Crystal	Symmetry	Functional	Remark	Result	experiment
IrRhPd2	C2/m	MACE-MPA-0 (machine-learned potential)	without LO-TO splitting	highest zone-center phonon 211 cm⁻¹	-
cubic diamond (carbon)	-	PBE0	-	computed smallest direct gap 7.702 eV	smallest direct gap = 7.3 eV (diamond, Γ25'v to Γ15c)